Computed values

Crystal; Symmetry; Case; Theory; Remark; Result; measured
BeCuSn₂As₄; I4̄, tetragonal; -; PBEsol+D3; -; density of states N(E) averaged over approximately E_F ± 0.2 eV 0.372 states/eV per atom; -
niobium dioxide; I4₁/amd, tetragonal; ε_biax = +3% in the (001) plane, all other strains zero; MACE-MPA-0 (machine-learned potential); -; "total energy per atom referenced to zero strain 33.24 meV atom⁻¹; average in-plane stress (tensile positive) 12.19 GPa"; -
Ni2AgAl4; R3m; -; MACE-MPA-0 (machine-learned potential); -; "C44 38.12 GPa; isotropic Poisson ratio (VRH) 0.347; longitudinal sound speed in the polycrystalline material 5.259 km/s; polycrystalline shear wave velocity 2.545 km/s; Debye temperature from elastic wave velocities 348.9 K"; -
Ag₂TeCl₆; R3, rhombohedral; ordered R3 structure with 33% unlike-atom pairs; DFT-LDA; doubtful: it includes the strain energy of another functional's geometry; formation energy per atom -0.61 eV atom⁻¹; -
orthorhombic perovskite yttrium scandate; -; -; GGA-PBEsol; -; median optical transition energy 8.142 eV; -
Mg₃Y₄Ag; P4/mmm, tetragonal; -; r²SCAN; -; mean atomic volume 26.6 Å³ per atom; -
Nb₂Mo₅; I4/mmm, tetragonal; uniaxial strain ∥ [110]: -1.6%; r²SCAN; -; strain averaged over the two transverse directions 0.562 %; -
Ta2VFe3; R-3m; -; r²SCAN; doubtful; "longitudinal sound speed in the polycrystalline material 5.278 km/s; polycrystalline shear wave velocity 2.973 km/s; Debye temperature from elastic wave velocities 410.9 K"; -
PtPd; Pmmn, orthorhombic; -; SevenNet-l3i5 (machine-learned potential); -; bulk modulus B_0 215 GPa; -
p-chloranil (C₆Cl₄O₂); -; ε_biax = -0.75% in the (001) plane; DSH; -; calculated lowest direct band-gap energy E_dir 4.399 eV; -
Mg₃Cd₂ZnTe₆; P4̄m2, tetragonal; -; PBEsol+D3; -; hole effective mass (harmonic mean over directions) 0.302 m0; -
ScSF; Pmmn, orthorhombic; -; TPSS; -; m_e* 1.91 m0; -
VHfTaS₆; R3̄, rhombohedral; ordered R3̄ structure with 100% unlike-atom pairs; r²SCAN+D3(BJ); -; mean atomic volume 20.1 Å³ per atom; -
Ti₂Al₃Pt₃; R3̄m, rhombohedral; -; BEEF-vdW; -; formation energy per atom -0.69 eV atom⁻¹; -
ZnS; Cmcm; -; mBEEF; -; calculated lowest direct band-gap energy E_dir 2.743 eV; ZnS (cubic, F-43m): band gap = 3.68 eV (298 K)
Zn₄O₃Se; I4̄2m, tetragonal; constrained to the Zn₄O₃S lattice; CAM-B3LYP; -; calculated E_gap 4.79 eV; -